Simulation summary

(010)-oriented TlHClBr surface (Cm, no. 8), film thickness 10.0 Å
functional: HISS
remark: doubtful: it includes the strain energy of another functional's geometry
surface formation energy: 0.05 J/m²

Ti3MoN2 (C2/m), (100) surface, 8.5 Å film
functional: GGA-PBEsol
surface formation energy: 1.93 J/m²

(001)-oriented Mo8W2Ta surface (C2/m, no. 12), film thickness 11.9 Å
functional: EAM (force field)
surface formation energy: 2.91 J/m²

(11-20)-oriented InCuAg4 surface (P3m1, no. 156), film thickness 7.3 Å
functional: AM05
remark: doubtful: it includes the strain energy of another functional's geometry
surface formation energy: 0.94 J/m²

(100)-oriented CoMn surface (Pmma, no. 51), film thickness 5.8 Å
functional: MEAM (force field)
surface formation energy: 1.63 J/m²

GaS (Pnnm), (001) surface, 10.9 Å film
functional: PET-MAD-S 1.6 (machine-learned potential)
surface formation energy: 0.64 J/m²

(001)-oriented K2SbBr5 surface (C2, no. 5), film thickness 15.7 Å
functional: r²SCAN
surface formation energy: 0.07 J/m²

(100)-oriented CoVGe surface (Pnma, no. 62), film thickness 11.9 Å
functional: HSE
remark: doubtful: it includes the strain energy of another functional's geometry
surface formation energy: 2.06 J/m²

(001)-oriented Cu4Ni3Hf2 surface (C2/m, no. 12), film thickness 12.0 Å
functional: r²SCAN
surface formation energy: 1.81 J/m²

Sc4HfN5 (Immm), (010) surface, 4.5 Å film
functional: GAM
remark: doubtful: it includes the strain energy of another functional's geometry
surface formation energy: 1.11 J/m²

(11-20)-oriented Bi2Ti3HfP2 surface (P3m1, no. 156), film thickness 5.5 Å
functional: BEEF-vdW
remark: doubtful: it includes the strain energy of another functional's geometry
surface formation energy: 1.38 J/m²

(110)-oriented VZr3HfN5 surface (I4mm, no. 107), film thickness 6.7 Å
functional: GGA-PBEsol
remark: not the ground state
surface formation energy: 1.47 J/m²